Simulation summary

1. Ta2B in I4/mcm: r²SCAN elastic modulus c11 527 GPa, elastic modulus c12 103 GPa, elastic modulus c13 156 GPa, elastic modulus c33 463 GPa, elastic modulus c44 202 GPa, elastic modulus c66 202 GPa
2. K2WBr6 in I4/m: r2SCAN+U+rVV10 shifted to the HSE06 gap computed absorption onset relative to the band gap 0.41 eV, direct optical absorption onset E_onset at 10 μm⁻¹ 2.06 eV, direct absorption coefficient at 589 nm 14 per μm, ideal PCE at 0.5 μm absorber thickness (direct transitions only) 20.6 %
3. Rb2AlH5 in P4/mmm: r2SCAN shifted to the HSE06 gap n⊥c (λ = 589 nm) 1.70, refractive index along the c axis at 589 nm 1.75
4. KV3Sb5 in P6/mmm: r2SCAN+rVV10 magnitude of e²qQ/h at the V site 7.83 MHz, highest NQR transition frequency for V 1.62 MHz
5. TiMnIrGe in F-43m: r²SCAN pressure derivative of the band gap -5.4 meV/GPa, computed bandgap volume deformation potential αV 1.30 eV, computed volume deformation potential of the minimum direct band gap -0.97 eV, bulk modulus of elasticity 239 GPa
6. K2CdBr2F2 in I4/mmm: r2SCAN+rVV10 heat of formation -2.23 eV atom⁻¹
7. Y5NiIn2 in Pbam: r²SCAN nickel site moment -0.11 μ_B
8. TiTa2Ir3 in Cmmm: r²SCAN PDOS(EF) of titanium 3d orbitals per eV per atom of Ti 1.11, PDOS(EF) of tantalum 5d orbitals per eV per atom of Ta 0.70, PDOS(EF) of iridium 5d orbitals per eV per atom of Ir 0.32